DFT results

Compound & Case & Functional & Remark & Energy of co-adsorbing both molecules before reaction, negative if bound [eV] & E(separated products) − E(separated reactants) [eV] & ΔE from infinitely separated reactants to infinitely separated products for the best of the sites tested [eV] & Reaction energy ΔE$_{r}$ before product desorption, referenced to the separated reactants [eV] & ΔE$_{des}$ (gaseous product) [eV] \\
\hline
OH-terminated α-cristobalite SiO$_{2}$(101) with 4.9 OH nm⁻² as single silanols & reaction O-SiCl3* + H2O + pyridine → O-SiCl2(OH)* + pyridine·HCl (co-reactant's ligand exchange; following O-H* + SiCl4 → O-SiCl3* + HCl; the grafted Si is bonded to one O of the surface), 1.63 nm² cell & r2SCAN+rVV10 & not checked against measurements & -1.73 & -0.76 & -1.03 & -2.26 & 1.50 \\